C12H4F6 (space group #15) was studied in r²SCAN+rVV10, where its electron effective mass mn* (density of states) equals 11 m_0, its effective conduction band density of states (300 K) equals 9.7e+20 cm^-3, its CB1–CB2 separation equals 0.00 eV, its hole mass equals 3.1 m_0, its valence-band density-of-states effective mass equals 8.9 m_0 and its effective density of states for holes at T = 300 K equals 6.7e+20 cm^-3. Rb2B2P2S9 (space group Pmn21) was studied in r²SCAN+rVV10, where its electron effective mass mn* (density of states) equals 1.3 m_0, its effective conduction band density of states (300 K) equals 3.8e+19 cm^-3, its CB1–CB2 separation equals 0.12 eV, its hole mass equals 1.1 m_0, its valence-band density-of-states effective mass equals 5.6 m_0 and its effective density of states for holes at T = 300 K equals 3.4e+20 cm^-3. Cs2 Na1 P2 Sc1 (space group #72) was studied in r²SCAN+rVV10, where its electron effective mass mn* (density of states) equals 0.60 m_0, its effective conduction band density of states (300 K) equals 1.2e+19 cm^-3, its CB1–CB2 separation equals 0.42 eV, its hole mass equals 1.3 m_0, its valence-band density-of-states effective mass equals 2.5 m_0 and its effective density of states for holes at T = 300 K equals 9.8e+19 cm^-3. Within DFT-r2SCAN, Cd2 Cu1 O6 Te1 (space group #12) is found to have an electron effective mass mn* (density of states) of 0.71 m_0, an effective conduction band density of states (300 K) of 1.5e+19 cm^-3, a splitting between the lowest CB and the next like-spin CB of 0.20 eV, a hole mass of 2.6 m_0, a valence-band density-of-states effective mass of 4.2 m_0 and an effective density of states for holes at T = 300 K of 2.2e+20 cm^-3. Within DFT-r2SCAN, K3 O9 Pa1 Ta2 (space group #164) is found to have an electron effective mass mn* (density of states) of 4.0 m_0, an effective conduction band density of states (300 K) of 2e+20 cm^-3, a CB1–CB2 separation of 0.00 eV, a hole mass of 2.1 m_0, a valence-band density-of-states effective mass of 8.3 m_0 and an effective density of states for holes at T = 300 K of 6e+20 cm^-3. Within r²SCAN+U+rVV10, Br4 Mn1 Na1 Rb1 (space group #11) is found to have an electron effective mass mn* (density of states) of 0.40 m_0, an effective conduction band density of states (300 K) of 6.3e+18 cm^-3, a splitting between the lowest CB and the next like-spin CB of 0.30 eV, a hole mass of 1.5 m_0, a valence-band density-of-states effective mass of 5.8 m_0 and an effective density of states for holes at T = 300 K of 3.5e+20 cm^-3. As2 Ca1 Sn1 Zn1 (space group #36) was studied in DFT-r2SCAN, where its electron effective mass mn* (density of states) equals 1.7 m_0, its effective conduction band density of states (300 K) equals 5.6e+19 cm^-3, its CB1–CB2 separation equals 0.00 eV, its hole mass equals 0.62 m_0, its valence-band density-of-states effective mass equals 1.1 m_0 and its effective density of states for holes at T = 300 K equals 2.7e+19 cm^-3. Ag1 Ba1 Cd2 F8 (space group #2) was studied in DFT-r2SCAN, where its electron effective mass mn* (density of states) equals 13 m_0, its effective conduction band density of states (300 K) equals 1.2e+21 cm^-3, its splitting between the lowest CB and the next like-spin CB equals 1.99 eV, its hole mass equals 47 m_0, its valence-band density-of-states effective mass equals 18 m_0 and its effective density of states for holes at T = 300 K equals 2e+21 cm^-3. Within r²SCAN+rVV10, ordered K0.5Li0.5GaBr4 (space group #148) is found to have an electron effective mass mn* (density of states) of 0.50 m_0, an effective conduction band density of states (300 K) of 8.7e+18 cm^-3, a CB1–CB2 separation of 0.39 eV, a hole mass of 5.6 m_0, a valence-band density-of-states effective mass of 15 m_0 and an effective density of states for holes at T = 300 K of 1.4e+21 cm^-3. C14H32Gd2O28 (space group P-1) was studied in r²SCAN+rVV10, where its electron effective mass mn* (density of states) equals 11 m_0, its effective conduction band density of states (300 K) equals 9.6e+20 cm^-3, its splitting between the lowest CB and the next like-spin CB equals 0.59 eV, its energy offset to the CBM of the other spin channel equals 0.04 eV, its hole mass equals 14 m_0 and its valence-band density-of-states effective mass equals 8.5 m_0. Cs1 S3 Tb1 Zn1 (space group #63) was studied in r²SCAN+rVV10, where its electron effective mass mn* (density of states) equals 0.87 m_0, its effective conduction band density of states (300 K) equals 2.1e+19 cm^-3, its CB1–CB2 separation equals 0.28 eV, its hole mass equals 0.93 m_0, its valence-band density-of-states effective mass equals 1.6 m_0 and its effective density of states for holes at T = 300 K equals 5.3e+19 cm^-3. Cs1 F6 Hg1 In1 (space group #74) was studied in DFT-r2SCAN, where its electron effective mass mn* (density of states) equals 0.62 m_0, its effective conduction band density of states (300 K) equals 1.2e+19 cm^-3, its CB1–CB2 separation equals 2.46 eV, its hole mass equals 2.6 m_0, its valence-band density-of-states effective mass equals 3.0 m_0 and its effective density of states for holes at T = 300 K equals 1.3e+20 cm^-3. Within DFT-r2SCAN, Fe2SiS4 (space group Pnma) is found to have an electron effective mass mn* (density of states) of 2.2 m_0, an effective conduction band density of states (300 K) of 8.4e+19 cm^-3, a splitting between the lowest CB and the next like-spin CB of 0.22 eV, a hole mass of 7.8 m_0, a valence-band density-of-states effective mass of 7.8 m_0 and an effective density of states for holes at T = 300 K of 5.4e+20 cm^-3. Within r²SCAN+rVV10, CsNaAsH (space group P3m1) is found to have an electron effective mass mn* (density of states) of 0.30 m_0, an effective conduction band density of states (300 K) of 4.2e+18 cm^-3, a CB1–CB2 separation of 1.15 eV, a hole mass of 1.9 m_0, a valence-band density-of-states effective mass of 3.4 m_0 and an effective density of states for holes at T = 300 K of 1.6e+20 cm^-3. Within DFT-r2SCAN, Ba6 Mn5 O1 S15 (space group #20) is found to have an electron effective mass mn* (density of states) of 3.4 m_0, an effective conduction band density of states (300 K) of 1.6e+20 cm^-3, a splitting between the lowest CB and the next like-spin CB of 0.00 eV, a hole mass of 1.5 m_0, a valence-band density-of-states effective mass of 3.1 m_0 and an effective density of states for holes at T = 300 K of 1.4e+20 cm^-3. Cl2 Cs3 F6 Sb1 (space group #12) was studied in DFT-r2SCAN, where its electron effective mass mn* (density of states) equals 1.2 m_0, its effective conduction band density of states (300 K) equals 3.3e+19 cm^-3, its CB1–CB2 separation equals 1.83 eV, its hole mass equals 11 m_0, its valence-band density-of-states effective mass equals 15 m_0 and its effective density of states for holes at T = 300 K equals 1.4e+21 cm^-3. Cl4 K1 Rb2 Tl1 (space group #10) was studied in r²SCAN+rVV10, where its electron effective mass mn* (density of states) equals 0.73 m_0, its effective conduction band density of states (300 K) equals 1.6e+19 cm^-3, its CB1–CB2 separation equals 0.77 eV, its hole mass equals 3.9 m_0, its valence-band density-of-states effective mass equals 5.9 m_0 and its effective density of states for holes at T = 300 K equals 3.6e+20 cm^-3. Within DFT-r2SCAN, K2Ag2SiS4 (space group Fddd) is found to have an electron effective mass mn* (density of states) of 0.34 m_0, an effective conduction band density of states (300 K) of 4.9e+18 cm^-3, a CB1–CB2 separation of 0.55 eV, a hole mass of 1.2 m_0, a valence-band density-of-states effective mass of 1.8 m_0 and an effective density of states for holes at T = 300 K of 6.2e+19 cm^-3. Within r²SCAN+U, Ca1 Mn8 O16 (space group #7) is found to have an electron effective mass mn* (density of states) of 9.9 m_0, an effective conduction band density of states (300 K) of 7.8e+20 cm^-3, a splitting between the lowest CB and the next like-spin CB of 0.00 eV, a hole mass of 6.3 m_0, a valence-band density-of-states effective mass of 8.5 m_0 and an effective density of states for holes at T = 300 K of 6.2e+20 cm^-3. Within DFT-r2SCAN, SrGa2P2 (space group P63/mmc) is found to have an electron effective mass mn* (density of states) of 1.2 m_0, an effective conduction band density of states (300 K) of 3.5e+19 cm^-3, a CB1–CB2 separation of 0.00 eV, a hole mass of 0.18 m_0, a valence-band density-of-states effective mass of 0.22 m_0 and an effective density of states for holes at T = 300 K of 2.6e+18 cm^-3. C8H14CaCl2N6O4 (space group #2) was studied in r²SCAN+rVV10, where its electron effective mass mn* (density of states) equals 9.9 m_0, its effective conduction band density of states (300 K) equals 7.8e+20 cm^-3, its CB1–CB2 separation equals 0.01 eV, its hole mass equals 38 m_0, its valence-band density-of-states effective mass equals 14 m_0 and its effective density of states for holes at T = 300 K equals 1.4e+21 cm^-3. Cs2 K1 Sb1 (space group #194) was studied in r²SCAN+rVV10, where its electron effective mass mn* (density of states) equals 0.21 m_0, its effective conduction band density of states (300 K) equals 2.4e+18 cm^-3, its CB1–CB2 separation equals 1.46 eV, its hole mass equals 1.9 m_0, its valence-band density-of-states effective mass equals 4.0 m_0 and its effective density of states for holes at T = 300 K equals 2e+20 cm^-3. CeOAt (space group P4/nmm) was studied in r²SCAN+rVV10, where its electron effective mass mn* (density of states) equals 4.9 m_0, its effective conduction band density of states (300 K) equals 2.7e+20 cm^-3, its splitting between the lowest CB and the next like-spin CB equals 0.00 eV, its valence-band density-of-states effective mass equals 41 m_0, its effective density of states for holes at T = 300 K equals 6.6e+21 cm^-3 and its energy separation to the next valence band of the same spin equals 0.00 eV. Within r²SCAN+rVV10, Cl2 Pb3 Se2 (space group #12) is found to have an electron effective mass mn* (density of states) of 0.57 m_0, an effective conduction band density of states (300 K) of 1.1e+19 cm^-3, a CB1–CB2 separation of 0.86 eV, a hole mass of 0.42 m_0, a valence-band density-of-states effective mass of 0.96 m_0 and an effective density of states for holes at T = 300 K of 2.4e+19 cm^-3.